Task: estimate the EAM (force field) result for PdAgCo<sub>2</sub> [P2/m].
Answer: lowest optical phonon at the zone centre (negative if imaginary) 76.65 cm⁻¹